Computed values

- monoclinic ordered Al0.5InGa0.5NAs in P2, no. 3: PBE+D3(BJ) (remark: doubtful: it includes the strain energy of another functional's geometry) alloy formation enthalpy from the Cmm2 parent compounds In3GaN2As2 and Al3GaN2As2 2.558 meV atom⁻¹